DFT results

With DFT-LDA, we obtain for WTaS2Se2 (P3m1) (lattice parameters set to WReS2Se2 values) a density of states within about 0.2 eV of the Fermi energy of 0.467 states/eV per atom. With DFT-LDA, we obtain for 3R-TaS2 (R3m) a density of states within about 0.2 eV of the Fermi energy of 0.745 states/eV per atom and an average vF of 2.777 10⁵ m/s. Calculations on NbW2Mo (Pm) (-0.75% [100] uniaxial strain) with GGA-PBE yield a density of states within about 0.2 eV of the Fermi energy of 0.428 states/eV per atom, an average vF of 7.472 10⁵ m/s, an E_strain of 0.748 meV per atom and an applied uniaxial stress (σ > 0 for tension) of -2.042 GPa. With GGA-PBE, we obtain for ScVC2 (R-3m) (biaxially strained by +1.5% in the (0001) plane, cell otherwise fixed) a density of states within about 0.2 eV of the Fermi energy of 0.229 states/eV per atom, an average vF of 3.905 10⁵ m/s, an E_strain of 6.735 meV per atom and a mean in-plane stress (negative in compression) of 7.526 GPa. With GGA-PBE, we obtain for LaYAl4 (F-43m) a density of states within about 0.2 eV of the Fermi energy of 0.667 states/eV per atom. With GGA-PBE, we obtain for Ti (Im-3m) a density of states within about 0.2 eV of the Fermi energy of 2.161 states/eV per atom and an average vF of 3.106 10⁵ m/s. With AM05, we obtain for Mn5FeSn2 (Amm2) (at p = 5 GPa) a density of states within about 0.2 eV of the Fermi energy of 0.861 states/eV per atom, a near-EF spin polarization of 32.59 % and a maximum site-projected spin moment of 1.674 μ_B. With GFN1-xTB (tight binding), we obtain for a two-dimensional (2D) nanosheet of Nb2S3Se (+2.4% equibiaxial in-plane strain) a density of states within about 0.2 eV of the Fermi energy of 1.411 states/eV per atom, an E_strain of 9.112 meV per atom and an average in-plane stress (tensile positive) of 1.767 N/m.